Q: What does PBEsol+D3(BJ) give for MgCdHg3S5 [R3m] ((10-10) plane strained biaxially by -1.5%)?
A: The energy relative to the unstrained cell is 2.295 meV/atom and the mean in-plane stress, positive in tension is -1.020 GPa.

Task: estimate the PET-OMat-S (machine-learned potential) result for Ge3C [R3m] (-0.75% uniaxial strain along [11-20]).
Answer: energy relative to the unstrained cell 0.318 meV/atom and uniaxial stress, positive in tension -0.785 GPa

Q: What does r2SCAN give for In3Ga2P3As2 [Imm2] ((001) plane strained biaxially by +2%)?
A: The energy relative to the unstrained cell is 6.036 meV/atom and the mean in-plane stress, positive in tension is 1.929 GPa.

Q: What does SevenNet-l3i5 (machine-learned potential) give for Cu2HgSiSeS2Te [Cm] (-1% uniaxial strain along [100])?
A: The energy relative to the unstrained cell is 0.540 meV/atom and the uniaxial stress, positive in tension is -0.756 GPa.

Task: estimate the PBEsol result for BeS [P42/mnm] ((001) plane strained biaxially by +3%).
Answer: energy relative to the unstrained cell 13.06 meV/atom and mean in-plane stress, positive in tension 4.821 GPa

Task: estimate the LDA result for AlGa3P2Sb2 [C2] (-3% biaxial strain in (100), no Poisson relaxation).
Answer: energy relative to the unstrained cell 22.81 meV/atom and mean in-plane stress, positive in tension -5.552 GPa

Q: What does PBEsol give for Pb3O4 [Pbam] ((100) plane strained biaxially by -0.75%)?
A: The energy relative to the unstrained cell is 0.856 meV/atom and the mean in-plane stress, positive in tension is -1.125 GPa.

Task: estimate the r2SCAN result for rhombohedral KNbO3 (+3% [11-20] uniaxial strain).
Answer: energy relative to the unstrained cell 4.279 meV/atom and uniaxial stress, positive in tension 4.302 GPa

Task: estimate the rigid-ion Morse (force field) result for SrCaO2 [I41/amd] (+3% [110] uniaxial strain).
Answer: energy relative to the unstrained cell 4.367 meV/atom and uniaxial stress, positive in tension 3.069 GPa

Q: What does PET-OMat-S (machine-learned potential) give for Cu6SnWSe4S4 [Imm2] ((010) plane strained biaxially by +1.6%)?
A: The energy relative to the unstrained cell is 2.975 meV/atom and the mean in-plane stress, positive in tension is 1.369 GPa.

Task: estimate the PET-OMat-S (machine-learned potential) result for Y2Sc3In2N7 [R3m] (-4.5% biaxial strain in (0001), no Poisson relaxation).
Answer: energy relative to the unstrained cell 78.19 meV/atom and mean in-plane stress, positive in tension -23.96 GPa

Task: estimate the N12 result for Al2NP [R3m] ((0001) plane strained biaxially by -3%).
Answer: energy relative to the unstrained cell 18.02 meV/atom and mean in-plane stress, positive in tension -5.546 GPa

Q: What does PBEsol give for CsCaP [P4/nmm] ((001) plane strained biaxially by -1%)?
A: The energy relative to the unstrained cell is 0.970 meV/atom and the mean in-plane stress, positive in tension is -0.469 GPa.

Q: What does PET-OMat-S (machine-learned potential) give for Re4S4Te3Se [R3m] (-0.5% biaxial strain in the (0001) plane)?
A: The energy relative to the unstrained cell is 0.544 meV/atom and the mean in-plane stress, positive in tension is -0.853 GPa.

Q: What does SevenNet-l3i5 (machine-learned potential) give for BaCuAlSi2 [I-4m2] (-0.8% uniaxial strain along [001])?
A: The energy relative to the unstrained cell is 0.237 meV/atom and the uniaxial stress, positive in tension is -0.467 GPa.

Q: What does PBEsol give for ilmenite-type ZnSnO3 [R-3] (uniaxial [0001] strain of +3.6%, laterally clamped)?
A: The energy relative to the unstrained cell is 9.396 meV/atom and the uniaxial stress, positive in tension is 7.141 GPa.